Simulation summary

HSE06 run on InCuMgTe3 (Cm, no. 8), (010) surface, d_slab = 4.4 Å finished: calculated electronic band gap = 2.32 eV